First-principles data

SCAN predicts that Ti₂MnOs (Fm3̄m, no. 225) (at 6 gigapascals) has a DOS within ~0.2 eV of EF of 0.508 states/eV per atom, an average vF of 5.238 10⁵ m/s, a spin polarisation near the Fermi level of -51.24 % and a largest local spin magnetic moment μ_spin of 0.896 μ_B. optB88-vdW predicts that Hg₂PBr (R3m, no. 160) has a DOS within ~0.2 eV of EF of 0.134 states/eV per atom. WC predicts that α-diplatinum silicide has a DOS within ~0.2 eV of EF of 0.249 states/eV per atom and an average vF of 10.49 10⁵ m/s. DFT-PBE predicts that Sr₂TiRuO₆ (P4/mmm, no. 123) has a DOS within ~0.2 eV of EF of 0.389 states/eV per atom. DFT-PBEsol predicts that A15 Mo₃Ga (Pm3̄n, no. 223) has a DOS within ~0.2 eV of EF of 0.446 states/eV per atom. DFT-PBE predicts that TiMoN₂ (P6₃/mmc, no. 194) ((0001)-plane biaxial strain: -1%) has a DOS within ~0.2 eV of EF of 0.582 states/eV per atom. LAK gives Se (Pbam) a DOS within ~0.2 eV of EF of 0.444 states/eV per atom. DFT (LDA) predicts that B20 manganese monosilicide (P2₁3, no. 198) has a DOS within ~0.2 eV of EF of 0.946 states/eV per atom, a spin polarisation near the Fermi level of -7.58 % and a largest local spin magnetic moment μ_spin of 0.610 μ_B. In experiments on MnSi (P213), the ordered moment is 0.4 μB (B20, for Mn, approximate, helical ordered state). DFT-r2SCAN predicts that KAlZr₂O₆ (Fm3̄m, no. 225) has a DOS within ~0.2 eV of EF of 0.437 states/eV per atom and a ΔE (vs. Amm2 phase) of 640.9 meV per atom. DFT-r2SCAN predicts that AlB2-type yttrium diboride (P6/mmm, no. 191) has a DOS within ~0.2 eV of EF of 0.285 states/eV per atom, an average vF of 6.515 10⁵ m/s, a Hill shear modulus of 157.7 GPa, a Young's modulus (Voigt–Reuss–Hill average) of 360.0 GPa, an elastic stiffness constant C11 of 370.4 GPa and an elastic stiffness constant C12 of 48.58 GPa. DFT-PBEsol predicts that NaSrHg2 (Fm-3m) has a DOS within ~0.2 eV of EF of 0.846 states/eV per atom and an average vF of 5.560 10⁵ m/s. AM05 predicts that PbNbO₃ (Pm3̄m, no. 221) has a DOS within ~0.2 eV of EF of 0.391 states/eV per atom. DFT (LDA) gives AgAsBr4 (R-3m) (remark: doubtful) a DOS within ~0.2 eV of EF of 0.565 states/eV per atom. DFT (LDA) predicts that ZrTaN₂ (P6̄m2, no. 187) (at 2 gigapascals) has a DOS within ~0.2 eV of EF of 0.358 states/eV per atom and an average vF of 4.561 10⁵ m/s. DFT-r2SCAN gives RuIr (P4/mmm, no. 123) (fixed NbIr cell) a DOS within ~0.2 eV of EF of 1.140 states/eV per atom and an average vF of 5.829 10⁵ m/s. r2SCAN+rVV10 predicts that BiRuO3 (R3m) (on the lattice of BiAlO3) has a DOS within ~0.2 eV of EF of 0.381 states/eV per atom and a spin polarisation near the Fermi level of -81.98 %.